Calculated properties

| Formula | Symmetry | Theory | Result | expt. |
|---|---|---|---|---|
| CrMoC2 | R-3m | r²SCAN | net spin moment 0.47 Bohr magnetons per atom | - |
| CsCl-type potassium bromide | - | PET-MAD-S 1.6 (machine-learned potential) | bulk modulus 16 GPa | bulk modulus = 17 GPa (CsCl structure, high-pressure phase, equation-of-state fit extrapolated to zero pressure, high-pressure X-ray diffraction) |